DFT results

rhombohedral AsBa$_2$Cl (space group R$\bar{3}$m), at the lattice parameters of Ba$_2$PCl
functional: DFT (PBEsol)
⟨d$_{NN}$⟩: 3.203 Å
avg. NN distance at the As site (6 neighbors): 3.167 Å